Computed values

With r²SCAN, we obtain for Fe8Ir (R-3) a magnetic moment of 2.49 μB/atom. Calculations on Mg2HgZnS4 (I-42m) with r²SCAN yield a magnetic moment of 0.00 μB/atom. With r²SCAN, we obtain for La4IrAl (F-43m) (remark: the magnetic order is undecided) a magnetic moment of 0.07 μB/atom. With r2SCAN+rVV10, we obtain for Li3YBi2 (P-3m1) a magnetic moment of 0.00 μB/atom. With r²SCAN, we obtain for Hf3FeCo8 (R3m) a magnetic moment of 1.07 μB/atom. With r²SCAN, we obtain for Fe8Al2Si (C2/m) a magnetic moment of 1.79 μB/atom. With HSE06+D3, we obtain for AgBi4Te7 (P-3m1) a magnetic moment of 0.00 μB/atom. With HSE, we obtain for TbMoO4Cl (C2/m) (remark: 4f moments left out) a magnetic moment of 0.00 μB/atom. With r2SCAN+rVV10, we obtain for AgCdGaTe3 (Cm) a magnetic moment of 0.00 μB/atom. With HSE, we obtain for strontium orthovanadate (Cmce) a magnetic moment of 0.00 μB/atom. With GGA-PBEsol, we obtain for Ti5Sn2 (C2/m) a magnetic moment of 0.00 μB/atom. Calculations on Sr2Ga2O5 (Pbca) with HSE yield a magnetic moment of 0.00 μB/atom. With r²SCAN, we obtain for Li3MgNi4O8 (R-3m) a magnetic moment of 0.31 μB/atom. Calculations on TaV4Tc3 (Im-3m) with r²SCAN yield a magnetic moment of 0.00 μB/atom. With HSE, we obtain for Pb3Zn3V2TeO14 (P321) a magnetic moment of 0.00 μB/atom. Calculations on calcium gallate (P2_1) with r2SCAN+rVV10 yield a magnetic moment of 0.00 μB/atom.